With r2SCAN ΔSCF on r2SCAN+rVV10 geometries, we obtain for a C atom (in C9H27N3Sn; bonded to 3 H and N; one of 6 alike) of reacted Sn(iPr)(NMe2)3 (turned into C9H27N3Sn (with H2 from the slab, on O)) on α-cristobalite SiO2(101) with 4.9 Q³ silanols/nm² (0.61 nm⁻² coverage) (remark: not checked against measurements; other products may be lower) a core-level C 1s binding-energy shift (relative to C bonded to 3 H and N in gaseous Sn(iPr)(NMe2)3) of 0.85 eV, an initial-state part of the C 1s shift (relative to C bonded to 3 H and N in gaseous Sn(iPr)(NMe2)3) of 1.39 eV and a final-state (screening) part of the C 1s shift (relative to C bonded to 3 H and N in gaseous Sn(iPr)(NMe2)3) of -0.54 eV.
Calculations on a C atom (bonded to 3 H and C; 1.9 Å above the adsorbate-free surface's top heavy atom) of intact adsorbed ZnEt2 on hydroxylated monoclinic HfO2(-111), with 2.3 terminal OH and 2.3 bridging OH per nm² (coverage 0.76 per nm²) with PBEsol ΔSCF on r2SCAN+rVV10 geometries (remark: not checked against measurements) yield a core-level C 1s binding-energy shift (relative to C bonded to 3 H and C in gaseous ZnEt2) of -1.22 eV.
With RPBE ΔSCF on r2SCAN+rVV10 geometries, we obtain for a C atom (in C8H24N4Ta; bonded to 3 H and N; one of 8 alike) of reacted Ta(NMe2)5 (split into C8H24N4Ta (on Mo) and C2H6N (on Mo)) on clean (110) surface of molybdenum (0.89 nm⁻² coverage) (remark: not checked against measurements; other products may be lower; the hole is probably overscreened in this small cell; a charge-transfer final state, so the main line may lie higher) a core-level C 1s binding-energy shift (relative to C bonded to 3 H and N in gaseous Ta(NMe2)5, after adding the adsorbate-free surface's work function) of -0.34 eV.
With PBEsol ΔSCF on r2SCAN+rVV10 geometries, we obtain for a C atom (bonded to O and 2 C; C-O 1.25 Å, C-C 1.39 to 1.54 Å) of intact adsorbed hexafluoroacetylacetone (enol) on amorphous Al2O3 with 7.2 OH per nm² (coverage 0.90 per nm²) (remark: not checked against measurements; one small patch, and a learned potential made the glass; the surface is metastable, as it has a lower form; less sure, as electrons probably drifted into a level that the hole pulls down) a core-level C 1s binding-energy shift (relative to C bonded to O and 2 C in gaseous Hhfac, 1.23, 1.43 and 1.54 Å from its heavy neighbours) of -1.53 eV.
With r2SCAN ΔSCF on r2SCAN+rVV10 geometries, we obtain for a C atom (in C14H17Ru; bonded to 2 H and C, and to Ir of the surface) of the adsorbed product of the step Ru(EtCp)2 → C14H17Ru* + H* (Ru(EtCp)2 dissociates at a C-H bond of an ethyl's CH3) on Ir(111), with a quarter layer of O in fcc hollows (2×2) (coverage 0.98 per nm²) (remark: not checked against measurements; the product may have lower forms) a core-level C 1s binding-energy shift (relative to C bonded to 2 H and 2 C in gaseous Ru(EtCp)2, after adding the adsorbate-free surface's work function) of -1.99 eV, an initial-state part of the C 1s shift (relative to C bonded to 2 H and 2 C in gaseous Ru(EtCp)2, after adding the adsorbate-free surface's work function) of 1.03 eV and a final-state (screening) part of the C 1s shift (relative to C bonded to 2 H and 2 C in gaseous Ru(EtCp)2, after adding the adsorbate-free surface's work function) of -3.02 eV.
With HSE06 ΔSCF on r2SCAN+rVV10 geometries, we obtain for a C atom (bonded to 3 H and Al; one of 3 alike) of intact adsorbed AlMe3 on amorphous Si3N4 with 4.3 NH2 and 4.3 NH per nm² (coverage 0.86 per nm²) (remark: not checked against measurements; one small patch, and a learned potential made the glass; the surface is metastable, as it has a lower form) a core-level C 1s binding-energy shift (relative to C bonded to 3 H and Al in gaseous AlMe3) of -2.46 eV.
With r2SCAN ΔSCF on r2SCAN+rVV10 geometries, we obtain for a C atom (in C4F3; bonded to F and 2 C) of reacted hexafluorobutadiene (split into C4F3 (on Si and Ti) and 3 × F (on Ti)) on clean C54-TiSi2(001) (0.64 nm⁻² coverage) (remark: not checked against measurements; the thin slab distorts; the surface is metastable, as it has a lower form; other products may be lower) a core-level C 1s binding-energy shift (relative to C bonded to 2 C and F in gaseous C4F6, after adding the adsorbate-free surface's work function) of -4.28 eV, an initial-state part of the C 1s shift (relative to C bonded to 2 C and F in gaseous C4F6, after adding the adsorbate-free surface's work function) of -0.72 eV and a final-state (screening) part of the C 1s shift (relative to C bonded to 2 C and F in gaseous C4F6, after adding the adsorbate-free surface's work function) of -3.56 eV.
Calculations on a C atom (in C2H6Al; bonded to 3 H and Al; one of 2 alike) of the adsorbed product of the step Si-H* + AlMe3 → Si-AlMe2* + CH4 on silicon (100) surface in the 2×1 reconstruction with one hydrogen atom bonded to each dimer atom (0.85 nm⁻² coverage) with PBEsol ΔSCF on r2SCAN+rVV10 geometries (remark: not checked against measurements; the product may have lower forms) yield a core-level C 1s binding-energy shift (relative to C bonded to 3 H and Al in gaseous AlMe3) of -0.97 eV.
With r2SCAN ΔSCF on r2SCAN+rVV10 geometries, we obtain for a C atom (bonded to H and 2 N; C-N 1.34 Å) of intact adsorbed 1,2,4-triazole on Ru(0001)-p(2×2)-O (θ = 1/4, hcp sites) (0.99 nm⁻² coverage) (remark: not checked against measurements) a core-level C 1s binding-energy shift (relative to C bonded to H and 2 N in gaseous triazole, 1.32 and 1.36 Å from its heavy neighbours, after adding the adsorbate-free surface's work function) of -1.35 eV, an initial-state part of the C 1s shift (relative to C bonded to H and 2 N in gaseous triazole, 1.32 and 1.36 Å from its heavy neighbours, after adding the adsorbate-free surface's work function) of 1.45 eV and a final-state (screening) part of the C 1s shift (relative to C bonded to H and 2 N in gaseous triazole, 1.32 and 1.36 Å from its heavy neighbours, after adding the adsorbate-free surface's work function) of -2.80 eV.
Calculations on a C atom (in C6H15InN; bonded to 3 H and N; one of 2 alike) of reacted (3-dimethylaminopropyl)dimethylindium (split into C6H15InN (on O) and CH3 (on In)) on bare non-crystalline InGaZnO4 (0.86 nm⁻² coverage) with HSE06 ΔSCF on r2SCAN+rVV10 geometries (remark: not checked against measurements; one small patch, and a learned potential made the glass; other products may be lower) yield a core-level C 1s binding-energy shift (relative to C bonded to 3 H and N in gaseous InMe2(dmp)) of 0.09 eV.
Calculations on a C atom (bonded to O, and to Ni of the surface) of intact adsorbed CO on clean NiAl(110) surface (1.08 nm⁻² coverage) with RPBE ΔSCF on r2SCAN+rVV10 geometries (remark: not checked against measurements) yield a core-level C 1s binding-energy shift (relative to C bonded to O in gaseous CO, after adding the adsorbate-free surface's work function) of -5.50 eV.
Calculations on a C atom (bonded to 4 Si at 1.82 to 2.01 Å; 1.8 Å from the defect's centre; 1.2 Å into the 4H-SiC from the interface at the Si face (0001) of 4H-SiC) at a Si dangling bond (backed by three C) (charge +1; 1.1 Å into the 4H-SiC from the interface at the Si face (0001) of 4H-SiC) in a stack of 4H-SiC substrate with its polar faces covered by nitrided SiO2 with HSE06 ΔSCF (remark: atoms' shifts narrowly missed their lab check; one small model of the interface) yield a core-level C 1s binding-energy shift (relative to the mean line inside the 4H-SiC without the defect) of 1.27 eV.